Simulation summary

According to PBEsol0, tetragonal Ca₂ZrHfO₆ (#87) has a computed energy gap of 6.20 eV.
At the DFT-r2SCAN level, Li2GeMoO6 (R-3) (at 2 GPa) shows a computed energy gap of 2.72 eV.
At the DFT-HSE06 level, ferruccite (sodium fluoborate) (#63) shows a computed energy gap of 10.33 eV.
At the AM05 level, rhombohedral MgSiPAs (#160) shows a computed energy gap of 0.00 eV.